Calculations on the (10$\bar{1}$0) facet of ScIn$_{2}$N$_{3}$ (scandium indium nitride) (P$\bar{3}$m1) (11.3 Å thin film) with r²SCAN yield a surface energy of 2.75 J/m².
Calculations on the (010) surface of La2ZnIrO6 (P21/c) (8.6 Å film) with r²SCAN yield a surface energy of 1.38 J/m².
With r²SCAN, we obtain for the (100) surface of PdCuAsO (P4/nmm) (7.8 Å film) a surface energy of 0.64 J/m².
With PBEsol, we obtain for the (001) facet of Ni$_{2}$HfSi (nickel hafnium silicide) (Pmma) (18.1 Å thin film) a surface energy of 2.70 J/m².
Calculations on the (010) surface of Ag2SnSe2Te (Cmc21) (3.8 Å film) with PET-OMAD-S (machine-learned potential) yield a surface energy of 0.24 J/m².
With HSE06, we obtain for the (0001) surface of CoNi2Cu2 (P-3m1) (10.2 Å film) (remark: doubtful: it includes the strain energy of another functional's geometry) a surface energy of 0.85 J/m².
Calculations on the (010) facet of KTlCu$_{2}$Cl$_{4}$ (potassium thallium copper chloride) (I222) (11.0 Å thin film) with r²SCAN yield a surface energy of 0.20 J/m².
With r²SCAN, we obtain for the (100) facet of intermetallic SrCo$_{2}$Ga$_{2}$ (P4/nmm) (6.2 Å thin film) (remark: doubtful: it includes the strain energy of another functional's geometry) a surface energy of 1.00 J/m².
With r²SCAN, we obtain for the (110) facet of intermetallic MoCo$_{3}$Al$_{2}$ (P4/mmm) (3.9 Å thin film) (remark: doubtful: it includes the strain energy of another functional's geometry) a surface energy of 2.45 J/m².
With r²SCAN, we obtain for the (110) facet of intermetallic Hf$_{5}$Mn$_{4}$Ga (P4/mmm) (4.5 Å thin film) a surface energy of 1.66 J/m².
Calculations on the (11$\bar{2}$0) facet of LaScNi$_{2}$Si$_{2}$ (lanthanum scandium nickel silicide) (P$\bar{3}$m1) (6.2 Å thin film) with r²SCAN yield a surface energy of 1.70 J/m².
With r2SCAN+rVV10, we obtain for the (001) facet of RhAsP (P2$_{1}$/c) (11.0 Å thin film) (remark: doubtful: it includes the strain energy of another functional's geometry) a surface energy of 1.50 J/m².